Calculated properties

ordered Cd0.5Zn0.5Se (R3m, no. 160) by r2SCAN+rVV10 and r2SCAN -> largest longitudinal piezoelectric stress constant 0.16 C m⁻², longitudinal piezoelectric d constant maximised over direction 2.8 pC/N, largest shear component of the piezoelectric strain tensor 5.4 pC/N, absolute value of the hydrostatic piezoelectric charge coefficient 0.4 pC/N, maximum longitudinal piezoelectric voltage coefficient 32.2 mV m/N, largest squared thickness coupling factor 0.3 %